Crystal & Space group & Case & Method & Remark & Result \\
\hline
HgMgSe$_{4}$Zn$_{2}$ & P$\bar{4}$m2 & - & PET-OMat-S (machine-learned potential) & - & lowest optical phonon at the zone centre (negative if imaginary) 29.50 cm⁻¹ \\
BaBr$_{3}$Cs & R$\bar{3}$c & - & HSE06 & - & theoretical band gap 5.51 eV \\
AuHf$_{2}$Mn & P4/mmm & - & HSE06 & - & theoretical band gap 0.00 eV \\
Al$_{2}$LiNi & Fm$\bar{3}$m & - & HISS & - & volume 12.3 Å³ per atom \\
BaLaZn$_{4}$ & P6/mmm & - & PBEsol & - & density of states within about 0.2 eV of the Fermi level 0.876 states/eV per atom; Drude plasma energy (mean over directions) 3.849 eV; Drude plasma energy (in the basal plane) 4.521 eV; Drude plasma energy (along c) 1.888 eV; resistivity times mean free path, ρλ (mean over directions) 13.49 10⁻¹⁶ Ω m²; resistivity times mean free path, ρλ (in the basal plane) 10.24 10⁻¹⁶ Ω m² \\
CoGeV & F$\bar{4}$3m & - & PET-OMAD-S (machine-learned potential) & - & shear modulus (Hill average) 83.41 GPa; Young's modulus (Hill average) 216.3 GPa; elastic constant C11 288.7 GPa; elastic constant C12 121.1 GPa; elastic constant C44 83.16 GPa; Poisson's ratio (Hill average) 0.296 \\
Ca4N2BrI & R-3m & - & PBEsol & - & elastic constant C13 26.15 GPa; elastic constant C33 102.6 GPa; elastic constant C44 31.15 GPa; Poisson's ratio (Hill average) 0.234; longitudinal speed of sound in a polycrystal 5.258 km/s; transverse speed of sound in a polycrystal 3.100 km/s \\
Mn2CoAl & F-43m & -3% biaxial strain in the (110) plane & PBEsol & doubtful & largest spin moment on one atom 2.200 μB; energy relative to the unstrained cell 29.35 meV/atom; mean in-plane stress, positive in tension -14.91 GPa \\
In$_{2}$RbSe$_{4}$Tl & P$\bar{6}$m2 & - & PBEsol & - & hole mass (harmonic mean over directions) 0.687 m_e; shear modulus (Hill average) 20.05 GPa; Young's modulus (Hill average) 51.99 GPa; elastic constant C11 70.22 GPa; elastic constant C12 32.40 GPa \\
CuF$_{6}$GaK$_{2}$ & C2/m & - & PBEsol & without LO-TO splitting & highest zone-center phonon frequency 573 cm⁻¹ \\
A15 AuV$_{3}$ & - & biaxial ε$_{∥}$ = -1.2%, (001) plane & OFR2 & doubtful: the average over energy may be far from the value at the Fermi level itself, and can even change the other way & density of states within about 0.2 eV of the Fermi level 1.678 states/eV per atom \\
HfO$_{4}$Pt & I4$_{1}$md & - & SevenNet-l3i5+D3(BJ) (machine-learned potential) & - & formation energy -1.96 eV per atom \\